Simulation summary

NiRhMg4 in #123
functional: r2SCAN
calculated VBM–CBM gap: 0.00 eV

MoZr3 in #129
functional: r2SCAN+SOC
calculated VBM–CBM gap: 0.00 eV

rhombohedral barium bismuthate
functional: rev-vdW-DF2
calculated VBM–CBM gap: 0.41 eV

W2S3Te in #156, +1% uniaxial strain along [11-20]
functional: vdW-DF2
remark: doubtful: the gap is so narrow that the bands may be crossed or inverted
calculated VBM–CBM gap: 0.03 eV